Al on Hf's site in a stack of amorphous HfO2 between W(110) electrodes with 6.2 more O per nm², 3.1 Å from the electrode's outer plane at interface 1, in the amorphous HfO2, at a site bonded to 7 O, 8.8×10¹³ per cm² / r2SCAN (remark: one site in one model; includes a wider rearrangement of the stack; not checked against measurements) / defect formation energy with EF at the electrode's Fermi level, referenced to bulk fcc Al and hcp Hf: 1.21 eV
N substituting for O in a stack of amorphous HfO2 sandwiched between TiN(001) electrodes, 2.4 Å from the outermost atomic plane of the electrode at interface 1, coordinated by 2 Hf and 1 Ti, 8.6×10¹³ cm⁻² / r2SCAN (remark: one site in one model; includes another atom's leaving its site; includes a wider rearrangement of the stack; not checked against measurements) / E^f at EF of the metal electrode, vs. N2 and O2 molecules: 1.75 eV